Computed values

beta-GaS [P6₃/mmc] by r2SCAN meta-GGA → calculated Kane energy EP of the lowest direct interband transition 2.91 eV, calculated energy of the absorption threshold above the fundamental gap 0.52 eV
Ba1 Cu1 Sc1 Te3 [Cmcm] by r²SCAN+rVV10 → calculated Kane energy EP of the lowest direct interband transition 0.31 eV
B1 C1 Ca2 F3 [P4/mbm] by r²SCAN+rVV10 → calculated Kane energy EP of the lowest direct interband transition 0.00 eV
InHfBr3F2 [Cm] by r²SCAN+rVV10 → calculated Kane energy EP of the lowest direct interband transition 0.06 eV
K2HgSiS4 [I-4], gap: HSE06, wavelength: 1064, thickness: 500 by GGA-PBE → calculated Kane energy EP of the lowest direct interband transition 1.12 eV
cubic K2SnBr6 [Fm-3m] by r2SCAN meta-GGA → calculated Kane energy EP of the lowest direct interband transition 0.00 eV
Al1 Br1 O1 [Pmmn] by r²SCAN+rVV10 → calculated Kane energy EP of the lowest direct interband transition 4.44 eV
Ba1 Ge1 H1 In1 [P3m1] by r2SCAN meta-GGA → calculated Kane energy EP of the lowest direct interband transition 10.71 eV, calculated energy of the absorption threshold above the fundamental gap 0.05 eV
Ba1 S3 Sb1 [P2₁/c] by r2SCAN meta-GGA → calculated Kane energy EP of the lowest direct interband transition 0.24 eV
Al3 Ca2 O6 [I4̄3m] by r2SCAN meta-GGA → calculated Kane energy EP of the lowest direct interband transition 1.87 eV
LuAcS3 [Pnma], gap: HSE06, wavelength: 589, thickness: 500 by GGA-PBEsol → calculated Kane energy EP of the lowest direct interband transition 0.00 eV
Hg1 In2 Se2 [P6̄m2] by r²SCAN+rVV10 → calculated Kane energy EP of the lowest direct interband transition 3.61 eV
1T-TiS₂ by r²SCAN+D4 → calculated Kane energy EP of the lowest direct interband transition 2.02 eV
Cd1 F6 Hg2 Sn1 [Pnnm] by r2SCAN meta-GGA → calculated Kane energy EP of the lowest direct interband transition 0.70 eV
Cs2 F5 O1 V1 [I4mm], gap: HSE06, wavelength: 247, thickness: 500 by r2SCAN meta-GGA → calculated Kane energy EP of the lowest direct interband transition 0.00 eV
As1 B2 Na1 O6 [R3̄], gap: HSE06, wavelength: 589, thickness: 500 by r2SCAN meta-GGA → calculated Kane energy EP of the lowest direct interband transition 0.36 eV